Calculated properties

We ran VASP (HSE06 single points, Freysoldt) on Sn–VO–Sc complex (threefold O site) in polar-phase HfO₂ for Δμ(O) = −2 eV and found that its thermal ionization energy of the first trapped electron is 3.11 eV, its optical ionisation energy of the first captured electron is 4.71 eV and its U parameter of the defect centre is -0.277 eV.